First-principles data

the (11-20) ditantalum nitride surface (P-31m, trigonal) (10.5 Å film) was studied in DFT (PBEsol), where its electron work function equals 3.87 eV.

Within SCAN+rVV10, a (101) film of Mg2PdSn2 (about 9 Å thick (on the ordered crystal's own axes), with In for the outermost Mg) is found to have an electron work function of 4.31 eV.

Within DFT-LDA, the (110) VPd2Au2 surface (I4/mmm, tetragonal) (7.8 Å film) is found to have an electron work function of 5.28 eV.

the (110) LaYGa2 surface (P4/mmm, tetragonal) (20.5 Å film) was studied in r2SCAN meta-GGA, where its electron work function equals 3.22 eV.